Calculated properties

Task: estimate the G0W0 with the Bethe-Salpeter equation (from r²SCAN) result for Ca2Pb3O8 (space group R-3m).
Answer: G0W0-BSE energy of the first direct exciton 2.33 eV and computed exciton binding energy E<sub>b</sub> accounted for in the optical band gap 0.28 eV

Task: estimate the G0W0 with the Bethe-Salpeter equation (from r²SCAN) result for PbSb2O6-type SrSb2O6 (space group P-31m).
Answer: G0W0-BSE energy of the first direct exciton 5.36 eV and computed exciton binding energy E<sub>b</sub> accounted for in the optical band gap 0.58 eV

Task: estimate the G0W0 with the Bethe-Salpeter equation (from r²SCAN) result for Y3InO6 (space group R-3).
Answer: G0W0-BSE energy of the first direct exciton 5.47 eV and computed exciton binding energy E<sub>b</sub> accounted for in the optical band gap 0.41 eV